Formula & Symmetry & Functional & Result \\
\hline
Zr3Ti2Mn3 & P6/mmm, no. 191 & r2SCAN meta-GGA & largest local moment 3.13 Bohr magnetons; saturation magnetisation μ_0M_s 0.07 T; abs(P(E_F)) 9 %; magnetic energy difference ΔE = E_other − E_FM (lowest-energy other order) -150 meV per magnetic atom \\
Cr6Pt & C2/m, no. 12 & r2SCAN meta-GGA & largest local moment 3.08 Bohr magnetons; saturation magnetisation μ_0M_s 0.00 T; abs(P(E_F)) 0.00 % \\